Computed values

tetragonal Ag3GeS4 (I-42m, tetragonal), neutral germanium monovacancy, 32-site supercell, all Δμ = 0 relative to the elemental phases | PET-OMAD-S (machine-learned potential) | defect formation energy: 3.97 eV
cubic Ba3Fe2O5Br2 (I213, cubic), nitrogen-for-oxygen substitution (4-fold site), 1 out of 10 | r2SCAN+rVV10 (remark: not the ground state) | total spin magnetic moment of the cell: 19 μ_B | largest atomic spin magnetic moment: 3.776 μ_B
MgAl2GeN4 (I-42m), neutral Al vacancy, 40-atom cell | SCAN | total spin magnetic moment of the cell: 3 μ_B | largest atomic spin magnetic moment: 0.474 μ_B
tetragonal SrPdRuGe2 (I-4m2, tetragonal), (100)-oriented surface, slab thickness = 6.3 Å | GGA-PBEsol | work function Φ: 3.92 eV
monoclinic V7Mo2 (C2/m, monoclinic), (100)-oriented surface, slab thickness = 13.5 Å | HISS | near-Fermi-level density of states (DOS, window half-width ≈ 0.2 eV): 0.705 states/eV per atom
MoNi7 (P-6m2), neutral Ni vacancy (site 1 of 3), 24-atom cell | r²SCAN | near-Fermi-level density of states (DOS, window half-width ≈ 0.4 eV): 1.323 states/eV per atom
cubic SrPdAg4 (F-43m, cubic), yttrium-for-strontium substitution, 1 out of 4 | TPSS (remark: doubtful: the average over energy may be far from the value at the Fermi level itself, and can even change the other way) | near-Fermi-level density of states (DOS, window half-width ≈ 0.4 eV): 0.341 states/eV per atom
tetragonal Sc2Pd9Te (P4/mmm, tetragonal) | GGA-PBEsol | near-Fermi-level density of states (DOS, window half-width ≈ 0.4 eV): 0.633 states/eV per atom | G_VRH: 61.57 GPa | VRH-averaged elastic modulus E: 164.7 GPa | second-order elastic constant C11: 229.0 GPa | second-order elastic constant C12: 138.2 GPa | second-order elastic constant C13: 141.6 GPa
monoclinic Ca4SmB3O10 (Cm, monoclinic) | SCAN+rVV10 | calculated maximum gap around the Fermi energy: 2.057 eV | calculated E_gap (HOMO-LUMO): 0.989 eV
Rb2SnBr2Cl4 (I4/mmm) | OFR2 | me*: 0.42 m₀
orthorhombic Cu2InSn (Pmmn, orthorhombic) | SevenNet-0 (machine-learned potential) | wavenumber of the lowest-lying optical phonon at the Brillouin zone centre (negative if imaginary): 22.62 1/cm
trigonal GaAl3As4 (P3m1, trigonal), tin-for-gallium substitution (site 2 of 2), with 25% tin | AM05 (remark: doubtful) | total spin magnetic moment of the cell: 0.195 μ_B | largest atomic spin magnetic moment: 0.033 μ_B